Compound	Space group	System	Method	Remark	Result
IrNiSe4 (iridium nickel selenide)	C2/m	freestanding sheet, 1 layer thick	r2SCAN+rVV10	-	cleavage energy 0.65 J/m2
cubic double perovskite Sr2AlTaO6	-	zinc-for-tantalum substitution, substitution level 1/4	r²SCAN	doubtful: it includes the strain energy of another functional's geometry	substitution energy 11.84 eV
Mn-Au-Al compound MnAu5Al	P4/mmm	cobalt-for-manganese substitution, substitution level 1/4	BEEF-vdW	doubtful: it includes the strain energy of another functional's geometry	substitution energy 1.21 eV
Nb-Pt-Ga compound Nb6PtGa	I4/mmm	-	PET-MAD-S 1.6 (machine-learned potential)	-	bulk modulus 169 GPa
Zn3AsBr2I	Pm	-	CAM-B3LYP	-	calculated widest gap near the Fermi level 4.771 eV; calculated gap between filled and empty levels 4.771 eV
Ta-Pd compound TaPd2	Immm	-	HSE	-	density of states within about 0.2 eV of the Fermi level 0.471 states/eV per atom; mean Fermi velocity 6.228 10⁵ m/s
Hf-Cu-In compound HfCu2In	Fm-3m	(110) slab, t_film = 6.7 Å	HSE	-	work function 4.57 eV
Ta6VC7	R-3m	-	AM05	-	density of states within about 0.4 eV of the Fermi level 0.357 states/eV per atom
(110) Ba2CdAsBi surface	Cmc21	t_film = 13.7 Å	r²SCAN	-	calculated smallest direct gap 0.668 eV
BaLaNO	R3m	(11-20) surface, 9.4 Å film	GGA-PBEsol	-	electron affinity 1.28 eV
La-Au-Zn compound LaAu7Zn5	C2	neutral oxygen at an interstitial site, 26-atom simulation cell	GGA-PBEsol	-	density of states within about 0.4 eV of the Fermi level 0.323 states/eV per atom
D88 Ti5Si3	-	indium-for-titanium substitution (15-fold site), substitution level 1/20	r2SCAN+SOC	-	density of states within about 0.4 eV of the Fermi level 0.656 states/eV per atom